* amorphous HfO2 with 6.7 OH per nm², reaction [C6H5O3P]H* + Hf(NMe2)4 → [C6H5O3P]Hf(NMe2)3* + HNMe2 (Hf(NMe2)4 = tetrakis(dimethylamido)hafnium) at a full inhibitor layer of phenylphosphonic acid (bound by PhPO3H2 + OH* → PC6H5O3* + H* + H2O; 3.3 per nm²), 1.19 nm² cell: ωB97M-V//r2SCAN+rVV10 (remark: not checked against measurements; one patch of a glass that a learned potential made) ΔE, separated reactants → adsorbed products -1.09 eV
* uncovered cubic TaN(100) in a distorted form, reaction Ta(NMe2)5 → Ta(NMe2)4* + NMe2* (Ta(NMe2)5 = pentakis(dimethylamido)tantalum) at a full inhibitor layer of acetic acid (bound by AcOH → C2H3O2* + ½ H2; 5.2 per nm²), 1.54 nm² cell, gas at 10 Pa: transition-state theory on rev-vdW-DF2//r2SCAN+rVV10 (remark: not checked against measurements; from a constrained structure, not a true saddle; its electronic state is in doubt; the final products' energy is unknown; the ideal slab's distortion is peculiar to this cell; with estimated vibrations) log10 of the net rate per site in s⁻¹ at 150 °C, ignoring competing reactions -53.5, log10 of the net rate per site in s⁻¹ at 250 °C, ignoring competing reactions -44.3, log10 of the net rate per site in s⁻¹ at 350 °C, ignoring competing reactions -38.1
* methyl-terminated amorphous SiO2 with residual OH (2.8 Si-CH3 and 1.4 OH per nm²), a model of SiOCH, reaction OH* + PhPO3H2 → C6H6O3P* + H2O (PhPO3H2 = phenylphosphonic acid), 1.45 nm² cell, gas at 10 Pa: transition-state theory on rev-vdW-DF2//r2SCAN+rVV10 (remark: not checked against measurements; one patch of a glass that a learned potential made; the slab may have a lower form) E_a,des of the gaseous product at 250 °C (Arrhenius) 0.32 eV, base-10 logarithm of the product desorption rate constant in s⁻¹ at 250 °C 12.1
* amorphous TiO2 with 4.1 OH/nm² after O-H* + Mo(cht)(CO)3 → O-Mo(CO)3(cht·H)*, H2 adsorbed, 1.46 nm² cell: r2SCAN+rVV10 (remark: one patch of a glass that a learned potential made) change in the surface-normal dipole moment per cell on adsorption, positive if its positive end is on the vacuum side -0.01 e Å, zero-point vibrational energy correction to E_ads 0.10 eV, entropy change upon adsorption within the harmonic approximation, T = 250 °C, p = 1 bar -98 J/(mol K)